DFT results

In incorporated on the Mg sublattice (In_Mg) in Mg3CdTe4 (#215) (chemically ordered alloy) was studied in DD-RSH-CAM, where its distance from the In atom to its nearest neighbour, Te (charge -1) equals 3.00 Å and its displacement of the In atom from the lattice site (charge -1) equals 1.89 Å.